Calculated properties

pristine Rh(111), surface Rh atom (bonded to 9 Rh, and to N of the adsorbate; 0.3 Å above the adsorbate-free surface's top heavy atom; one of 3 alike) beside intact adsorbed HfCp(NMe2)3, coverage 1.01 per nm²
functional: r²SCAN ΔSCF on r²SCAN+rVV10 geometries
remark: its lab check passed, but had no case like this
core-level Rh 3d5/2 binding energy (from the Fermi level, calibrated to one measured line): 307.20 eV
core-level Rh 3d5/2 binding-energy shift (relative to the substrate's own line): -0.02 eV
initial-state part of the Rh 3d5/2 shift (relative to the substrate's own line): -0.22 eV
final-state (screening) part of the Rh 3d5/2 shift (relative to the substrate's own line): 0.20 eV